Compound	Case	Theory	Result
gaseous pyridine	N atom (bonded to 2 C), isolated molecule	all-electron r²SCAN ΔSCF on r²SCAN+rVV10 geometries	XPS chemical shift of N 1s vs. N bonded to 3 H in NH3(g) -0.93 eV
first transition state (TS1) for aqueous In-O scission in the In2O3 model cluster InCl2(H2O)-OIn(OH)2(H2O) by HF in the presence of H3O⁺	3 further explicit waters, etchant at 1 mol/L, its parts already together, a path on which the metal first binds the new group; at this point: In-F forms	ωB97M-V/SMD//B3LYP-D4	WBI of the In–O bond to the leaving group 0.41; partial charge on the central In from IAO population analysis 1.34 e; IAO partial charge of the leaving oxygen atom -0.89 e; forming-bond In–F Wiberg index 0.09